Computed values

In2GaP2As in P-3m1, (11-20) surface, 9.5 Å film by PBEsol -> surface energy 0.56 J/m2
AlB3N4 in R3m, (11-20) surface, 4.0 Å film by PET-MAD-S 1.6 (machine-learned potential) -> surface energy 1.91 J/m2